Calculated properties

Formula & Space group & Case & measured & Functional & Remark & Mean electron mass [electron masses] \\
\hline
LiLa$_{2}$FeO$_{6}$ & R$\bar{3}$ & ε$_{biax}$ = -1% in the (11$\bar{2}$0) plane & - & r2SCAN & not the ground state; doubtful & 1.48 \\
C12H12N2Te2 & P-1 & at 6 GPa & - & r²SCAN+D3(BJ) & - & 0.71 \\
ferroelectric LiTaO3 & R3c & - & - & HSE06 & - & 0.95 \\
Na$_{2}$ThSb$_{2}$ & P$\bar{3}$m1 & - & - & r²SCAN+SOC & - & 0.66 \\
CdZn$_{5}$S$_{6}$ & R3 & [11$\bar{2}$0] axis strained uniaxially by +1.5% & - & WC & - & 0.16 \\
spinel Y$_{2}$CdS$_{4}$ & - & - & - & r2SCAN & - & 0.26 \\
Ta$_{4}$Ir$_{5}$As$_{5}$ & I$\bar{4}$ & - & - & r2SCAN & - & 0.31 \\
MgZn$_{6}$S$_{6}$Se & R3m & under an applied pressure of 0.5 GPa & - & PBEsol & - & 0.17 \\
BaMgMnO$_{4}$ & I4mm & - & - & PBEsol & doubtful: it relaxed to a cell whose proportions differ from the given one's by over 8% & 0.44 \\
NaH$_{3}$NBr & P2$_{1}$ & - & - & OFR2 & - & 0.43 \\
Cs2ThBr6 & Fm-3m & on the lattice of Cs2ThI6 & - & HSE06 & - & 0.45 \\
B8 BaO & - & - & BaO (phase not stated): electron mass = 0.59 m_e (600 K, Hall mobility) & r2SCAN & - & 0.56 \\
Al5GaN5As & P1 & +2.4% biaxial strain in the (001) plane, other dimensions held & - & r²SCAN+D3(BJ)-ATM & - & 0.24 \\
SnHg$_{3}$S$_{4}$ & P$\bar{4}$3m & +2% biaxial strain in (001), no Poisson relaxation & - & r2SCAN & - & 0.32 \\
C5H5NO & P41212 & at 4 GPa & - & MS1 & doubtful & 2.54 \\
CdClI & P2$_{1}$/m & [001] axis strained uniaxially by +3.6% & - & rev-vdW-DF2 & - & 0.28 \\
NaSr4Ta3O12 & Im-3m & - & - & r2SCAN & - & 0.77 \\
CdZnSnO$_{4}$ & Pmma & [001] axis strained uniaxially by -3% & - & PBEsol & - & 0.16 \\
B$_{2}$Al$_{4}$As$_{5}$P & P3m1 & - & - & TASK & - & 0.14 \\
Ba$_{4}$BiI$_{5}$ & Immm & - & - & PBEsol & - & 0.39 \\
CSe2 & Pbcn & - & - & r²SCAN+D3(BJ) & doubtful & 1.11 \\
ordered Mg$_{0.4}$Zn$_{0.6}$S$_{0.2}$Se$_{0.8}$ & R3m & ε$_{biax}$ = -1.5% in the (10$\bar{1}$0) plane & - & PBEsol & - & 0.15 \\
tetragonal ZrO$_{2}$ & - & - & - & TASK & - & 0.86 \\
MgCdZn4S6 & P3m1 & - & - & HLE17 & - & 0.26 \\